Simulation summary

Ag<sub>C</sub> in C (carbon) (Fd-3m) (charge +2, spin 1/2, about C3v symmetry, nucleus: C with 3 C at 1.47 to 1.50 Å and 1 Ag at 1.90 Å, 3.16 Å from the atom with the most spin, mean of 3 alike) was studied in DFT-HSE06, where its carbon-13 contact hyperfine coupling equals 3.64 MHz, its ¹³C anisotropic hyperfine parameter b (A∥ = a + 2b) equals 4.48 MHz, its atomic spin population (Voronoi partitioning) equals 0.033 electrons, its site-projected net spin of s character (PAW sphere) equals 0.001 electrons and its local p-channel spin population (PAW-sphere projection) equals 0.020 electrons.

Within PBEsol on HSE06 geometries, B<sub>Si</sub>–Cl<sub>C</sub> in 4H-silicon carbide (P6<sub>3</sub>mc) (4H polytype, charge -1, spin 1/2, on the hexagonal site of C and the quasi-cubic site of Si, about C1 symmetry, nucleus: C with 4 Si at 1.88 to 1.89 Å, 4.42 Å from the atom with the most spin) is found to have a carbon-13 contact hyperfine coupling of 24.5 MHz, a ¹³C anisotropic hyperfine parameter b (A∥ = a + 2b) of 1.41 MHz and an atomic spin population (Voronoi partitioning) of 0.016 electrons.